The reaction O-H* + Hf(NMe2)4 → O-Hf(NMe2)3* + HNMe2 (Hf(NMe2)4 = tetrakis(dimethylamido)hafnium) at a full inhibitor layer of 1,3-diisopropylimidazol-2-ylidene (bound by IiPr + H* → C9H17N2*; 0.7 per nm²) on amorphous SiO$_{2}$ with 4.1 OH per 100 Å² of surface (1.45 nm² cell, gas at 10 Pa) was studied in transition-state theory on HSE06-D3(BJ)//r²SCAN+rVV10 (remark: not checked against measurements; one patch of a glass that a learned potential made; the slab has a lower form; with estimated vibrations), where its Arrhenius activation energy of the gaseous product's desorption step, 250 °C equals 0.40 eV and its log10(k$_{des}$/s⁻¹) of the gaseous product at 250 °C equals 13.0.